{"formula": "MgNbN2", "sg": "P63/mmc", "xc": "DFT-r2SCAN", "lowest antisite pair formation energy [eV]": 0.58}
{"formula": "TbAl3", "sg": "R-3m", "xc": "DFT-r2SCAN", "lowest antisite pair formation energy [eV]": 3.36}
{"formula": "Ag2HgSiSe2S2", "sg": "C2", "xc": "r²SCAN+rVV10", "lowest antisite pair formation energy [eV]": 0.12}
{"formula": "Al4GeC4", "sg": "P63mc", "xc": "DFT-r2SCAN", "lowest antisite pair formation energy [eV]": 0.19}